DFT results

| Formula | Symmetry | Case | Theory | Remark | Result | lab value |
|---|---|---|---|---|---|---|
| GaB₄P₅ | Imm2 | aluminum substituting for boron (site 1 of 2), 1 in 12 | PET-MAD-S 1.6 (machine-learned potential) | - | substitutional energy 0.5 eV | - |
| CsCO₃ | R-3c | - | MACE-MPA-0 (machine-learned potential) | doubtful: it relaxed to a cell whose proportions differ from the given one's by over 8% | ΔEf -1.6 eV/atom | - |
| Cu₂ZnSnS₄ | Pmc2₁ | - | r²SCAN | - | lattice parameter a 7.616 angstrom; lattice parameter b 6.621 angstrom; unit-cell parameter c 6.322 angstrom; density 4.578 g cm⁻³; average nearest-neighbour interatomic distance 2.303 angstrom; mean nearest-neighbour (NN) distance of copper for a coordination number of 4 2.299 angstrom | Cu2ZnSnS4 (kesterite, I-4): density 4.56 g/cm³ |
| Y₂Zr₂O₇ | C2/m | (010) surface plane, 14.1 Å film | r²SCAN | - | theoretical minimum direct energy gap 4.363 eV | - |
| MnAu2Zn | Fm-3m | (110) surface, 6.6 Å film | WC | doubtful: it includes the strain energy of another functional's geometry | surface energy per unit area 1.2 J m-2 | - |
| Ca₃Pt₂Rh₂Ge₄ | Immm | neutral rhodium antisite on the germanium site (3-fold site), 33-atom cell | HSE | - | electronic density of states near the Fermi level (within about 0.4 eV) 0.328 states/eV per atom | - |
| CaRuCuSi₂ | I-4m2 | - | GGA-PBEsol | - | B0 119 GPa | - |
| scheelite-type LuVO₄ | I4₁/a | (101) surface plane, 4.5 Å film | r²SCAN | - | valence band maximum below the vacuum level 7.4 eV | - |
| 4H-AgI | P6₃mc | free-standing 2D crystal, 4 layers | r²SCAN | - | E_vac − E_CBM 3.8 eV | - |
| Zr₃S₂Se₄ | - | neutral zirconium vacancy defect (next to 4 S and 2 Se) in a sheet, 27-atom cell | mBEEF | doubtful | E_vac − E_CBM 4.9 eV | - |
| GeBiSbTe4 | - | sheet | r²SCAN | - | lattice parameter a 4.307 angstrom; lattice parameter b 7.469 angstrom; thickness between the outermost atoms 10.96 angstrom | - |
| Pb₂HfRuO₆ | I4/m | (100) surface plane, 5.6 Å film | GGA-PBEsol | - | E_vac − E_CBM 4.4 eV | - |